First-principles data

Q: What does r2SCAN give for MnMgO4 in Cmcm, orthorhombic?
A: The maximum magnetic moment on an individual atom is 0.84 Bohr magnetons, the magnetization is 0.16 T, the modulus of the electron spin polarization P(E_F) is 100 % and the min(E_non-FM) − E_FM is 27 meV per magnetic atom.

Q: What does r2SCAN+rVV10 give for a CuRhZr2(10-1) slab in P21/m, monoclinic?
A: The surface energy γ is 2.02 J/m^2.

Task: estimate the linear response in r2SCAN result for Ga3Zr in I4/mmm, tetragonal (spin-orbit: if heavy).
Answer: total EPC strength 0.32

Q: What does vdW-DF-cx give for delta-Al3Pd2?
A: The formation energy per atom is -0.77 eV per atom.

Q: What does r2SCAN give for Y2ScTe4 in C2/m?
A: The average volume per atom is 31.6 Å3/atom.

Task: estimate the HSE06 result for BaKSb in P-62m, hexagonal.
Answer: theoretical energy band gap 1.21 eV

Task: estimate the HSE06, on the structure from r2SCAN result for HoScO3 in Pnma.
Answer: optical dielectric constant ε_∞ calculated with HSE06 4.08

Task: estimate the r2SCAN result for SrAg2Au4 in I4/mmm.
Answer: crystal density 12.74 g/cm³, energy relative to competing phases 4 meV atom⁻¹, crystal binding energy relative to isolated atoms 3.42 eV per atom and density of states at the Fermi energy 0.33 per eV per atom

Q: What does AMSET without the carriers' screening of phonons (r2SCAN's bands fitted to HSE06's, with spin-orbit coupling) give for Zn2SiO4-III in Pnma?
A: The n-type carrier mobility at 900 K computed with AMSET is 9 cm2/V·s, the n-type PF_max at 900 K calculated with AMSET is 2.3 μW/(cm K²), the Seebeck coefficient calculated with AMSET at 900 K and an electron concentration of 10¹⁹ cm⁻³ is -307 uV/K, the peak n-type ZT at 900 K with an assumed lattice thermal conductivity is 0.17, the electron drift mobility along the second-best axis at T = 900 K from AMSET is 9 cm2/V·s and the Fröhlich scattering rate for electrons in the pristine material at 900 K is 460.7 per ps.

Task: estimate the r2SCAN+rVV10 result for Sb3AsS6 in Pmc21, orthorhombic.
Answer: total magnetic moment per atom 0.00 μB per atom

Task: estimate the r2SCAN+rVV10 result for YCu2Ge2 in I4/mmm.
Answer: maximum directional plasma frequency ω_p,max 4.92 eV and difference between the maximum and minimum plasma frequencies 0.51 eV

Task: estimate the r2SCAN result for ReW3Ta6 in P21/m, monoclinic.
Answer: compression modulus 253 GPa

Q: What does r2SCAN give for Sn2La4Sb in I-42d, tetragonal?
A: The average volume per atom is 33.7 Å3/atom.

Task: estimate the r2SCAN+U result for Ca2NiWO6 in P21/c.
Answer: Λ_50 (r2SCAN+U phonon BTE, 300 K) 33.4 nm and four-phonon scattering fraction for heat-carrying modes at 300 K from the Boltzmann transport equation with r2SCAN+U 6.1 %

Q: What does Boltzmann equation in r2SCAN give for Bi2ZnK4 in C2221, orthorhombic?
A: The average frequency-normalised phonon linewidth at 300 K (Boltzmann transport, r2SCAN) is 11.15 %.

Q: What does r2SCAN give for a ZrSrNaSbO6(110) slab in F-43m, cubic?
A: The surface energy γ is 1.44 J/m^2.

Q: What does B3LYP give for Cu3AsSe2S2 in C2, monoclinic?
A: The total magnetic moment per atom is 0.00 μB per atom.

Q: What does r2SCAN give for the (010) surface of CoBe2 in Cmcm (no spin)?
A: The electron work function is 5.00 eV.

Task: estimate the r2SCAN result for a RbK2HoP2O8(0001) slab in P-3m1, trigonal.
Answer: surface energy γ 0.41 J/m^2

Q: What does r2SCAN give for CuBaAs in P63/mmc, hexagonal?
A: The compression modulus is 57 GPa.

Q: What does r2SCAN give for ZnRh2W in P4/mmm, tetragonal?
A: The square root of the Fermi-surface average of v_F² is 6.75 10⁵ m/s, the ω_p (E ∥ a) is 6.64 eV, the ω_p,b is 6.64 eV and the plasma frequency for light polarized along c is 6.18 eV.

Q: What does r2SCAN, with independent particles give for Al2GaMn in I4/mmm, tetragonal?
A: The optical constant k of the film at 365 nm is 3.68 and the refractive index n of the film at 365 nm is 2.81.

Task: estimate the r2SCAN result for a SnBa4Sb(112) slab in I4mm, tetragonal.
Answer: surface energy γ 0.41 J/m^2

Task: estimate the r2SCAN result for Sr7Bi3O2 in I4/mmm.
Answer: product of bulk resistivity and electron mean free path 50.8 10⁻¹⁶ Ω m², ρ_0λ along the optimal transport axis 39.5 10⁻¹⁶ Ω m², ρλ figure of merit along the least favorable axis 117.4 10⁻¹⁶ Ω m² and current spin polarisation (positive for majority spin) 0.00 %